DFT results

| compound | symmetry | system | functional | remark | top optical phonon [cm-1] |
|---|---|---|---|---|---|
| SnCsI2Br perovskite | P4/mmm | uniaxial strain ε = -1.5% along [100] | PET-MAD-S 1.6 (machine-learned potential) | without LO-TO splitting | 73 |
| B2 RuTi | - | under 4.5 GPa pressure | PBEsol | without LO-TO splitting | 241 |
| PtAsF | - | two-dimensional structure, uniaxial ΔL/L0 = +3% along the in-plane direction orthogonal to a shortest lattice vector | PET-OMat-S (machine-learned potential) | without LO-TO splitting | 312 |
| hcp Pt | P63/mmc | - | PBEsol | without LO-TO splitting | 183 |